DFT results

Hg2PI (space group P3m1) | r²SCAN | DOS within ~0.2 eV of E_F: 0.265 states/eV per atom | average Fermi velocity: 6.480 10⁵ m/s